| Formula | Space group | Case | Method | Remark | Defect formation energy [eV] |
|---|---|---|---|---|---|
| InGa6AsSb6 | P1 | As_i[0] defect, vs. pure elements, 42 atoms/cell | PBEsol+D3(BJ) | doubtful: it includes the strain energy of another functional's geometry | 1.63 |